Simulation summary

Formula & Theory & Remark & Volumetric mass density [g/cm3] \\
\hline
iron-tungsten-boron-phosphorus glass (72 at.% Fe, 5 at.% W, 11 at.% B and 12 at.% P) & r2SCAN meta-GGA & a learned potential made the glass & 7.94 \\